Within r2SCAN+rVV10, rhombohedral Mg3Nb2O8 [R-3m, no. 166] is found to have a formation energy of -3.0 eV per atom.